First-principles data

wurtzite AlN (space group P63mc), Ga on Al's site next to Zr on Al's site, charge 0, spin 1/2, about Cs symmetry, nucleus: Zr with 5 N at 2.06 to 2.72 Å, part of the defect and with the most spin by HSE06 hybrid DFT (remark: not checked against measurements) => e²qQ/h (⁹¹Zr) -21.2 MHz, asymmetry parameter η 0.35